HSE06 predicts that rhombohedral ScTeI (R3m) has a theoretical least direct gap of 2.65 eV.
PBEsol gives tetragonal LaCoSi (P4/nmm) (remark: the magnetic order is undecided) a largest atomic moment of 0.34 μB, a magnetisation of 0.06 T, a size of the spin polarisation at Fermi level of 46 % and a lead of parallel spins over the best other order of 0.0 meV per magnetic atom.
r2SCAN predicts that cubic Gd2Zr2O7 (Fd-3m) has a largest atomic moment of 6.86 μB, a magnetisation of 0.00 T and a lead of parallel spins over the best other order of -2 meV per magnetic atom.
TASK gives orthorhombic Li2SiO3 (Cmc2_1) a theoretical band gap of 7.8 eV.